Simulation summary

## monoclinic zirconium dioxide (P2_1/c, No. 14), complex formed by yttrium at the zirconium position and yttrium at the zirconium position, charge 0, atom: Y with 6 O at 2.16 to 2.31 Å, part of the defect
HSE06 ΔSCF on r2SCAN geometries results
remark: such values missed their lab check, which had only other elements
core-level Y 3d binding-energy shift (relative to Y on Zr's site at charge -1): 0.48 eV